{"compound": "MgZr2In3", "space_group": "Cmmm", "method": "DFT-r2SCAN", "bulk resistivity times mean free path along the axis where the product is largest [×10⁻¹⁶ Ω m²]": 24.1}
{"compound": "VRu2Zn", "space_group": "Cmcm", "method": "DFT-r2SCAN", "EFG tensor eigenvalue V_zz for V [×10²¹ V/m²]": -2.12, "asymmetry parameter of the electric field gradient at V": 0.31, "V NQCC (absolute value) [MHz]": 2.66, "highest ν_NQR(V) [MHz]": 0.565, "EFG tensor eigenvalue V_zz for Ru [×10²¹ V/m²]": 3.27, "asymmetry parameter of the electric field gradient at Ru": 0.65}
{"compound": "C8H18N4O4", "space_group": "P21/c", "method": "r2SCAN+rVV10", "d_NN(C–H) [Å]": 1.09, "d_NN(O–N) [Å]": 1.23, "shortest N–N bond length [Å]": 1.31, "d_NN(C–N) [Å]": 1.48}
{"compound": "Ni3Cr2Ti(PO4)6", "space_group": "R3", "method": "r2SCAN+U", "occupation n_3d per Ni atom": 8.1, "occupied Ni 3d band center relative to the Fermi level [eV]": -2.78, "occupation n_3d per Cr atom": 4.0, "occupied Cr 3d band center relative to the Fermi level [eV]": -2.87, "occupation n_3d per Ti atom": 1.9, "occupied Ti 3d band center relative to the Fermi level [eV]": -4.57}
{"compound": "C6H8N2O2S2", "space_group": "P21/c", "method": "r2SCAN+rVV10", "m_e*[100] [m₀]": 3.6, "electron effective mass along the b axis [m₀]": 3.6}
{"compound": "Ta3SiC2", "space_group": "P63/mmc", "method": "DFT-r2SCAN", "ε′(633 nm)": -3.7, "Im(ε) at 633 nm": 22}
{"compound": "Ba2Cu2RhO6", "space_group": "C2/m", "method": "r2SCAN+U", "mean Bader charge on barium atoms [e]": 1.58, "mean Bader charge on copper atoms [e]": 0.92, "mean Bader charge on rhodium atoms [e]": 1.70, "mean Bader charge on oxygen atoms [e]": -1.12}
{"compound": "YAuIn", "space_group": "P63/mmc", "method": "DFT-r2SCAN", "bandgap calculated with spin–orbit coupling (SOC) [eV]": 0.00}
{"compound": "Ti4AuGeC2", "space_group": "P-6m2", "method": "DFT-r2SCAN", "EFG tensor eigenvalue V_zz for Ge [×10²¹ V/m²]": -21.9, "asymmetry parameter of the electric field gradient at Ge": 0.00, "Ge NQCC (absolute value) [MHz]": 104, "highest ν_NQR(Ge) [MHz]": 17.3, "EFG tensor eigenvalue V_zz for C [×10²¹ V/m²]": 0.13, "asymmetry parameter of the electric field gradient at C": 0.00}
{"compound": "HfPdAl2", "space_group": "P4/mmm", "method": "DFT-r2SCAN", "Pd NQCC (absolute value) [MHz]": 20.7, "highest ν_NQR(Pd) [MHz]": 6.21, "EFG tensor eigenvalue V_zz for Al [×10²¹ V/m²]": -1.12, "asymmetry parameter of the electric field gradient at Al": 0.00, "Al NQCC (absolute value) [MHz]": 3.96, "highest ν_NQR(Al) [MHz]": 1.19}
{"compound": "MnCuAuZn", "space_group": "F-43m", "method": "DFT-r2SCAN", "local magnetic moment on Mn [Bohr magnetons]": 4.00, "local magnetic moment on Au [Bohr magnetons]": 0.04, "local magnetic moment on Zn [Bohr magnetons]": -0.04}
{"compound": "Eu2SiO4", "space_group": "Pnma", "method": "DFT-r2SCAN", "pressure derivative of the band gap [meV/GPa]": 25.8, "calculated slope of E_g versus the natural logarithm of volume [eV]": -2.27, "calculated volume deformation potential of the minimum direct band gap [eV]": -2.27, "d ln M/d ln V": 0.01, "bulk modulus of elasticity [GPa]": 88.1}